{"formula": "ordered Ta0.5Nb1.5Se", "sg": "P4mm, #99", "case": "(001) in-plane biaxial strain of -3%", "xc": "HSE12s+SOC", "density of states within about 0.2 eV of the Fermi energy [states/eV per atom]": 0.551}
{"formula": "B2 RhMn", "xc": "AM05", "remark": "without LO-TO splitting", "highest Γ-point phonon frequency [cm-1]": 234}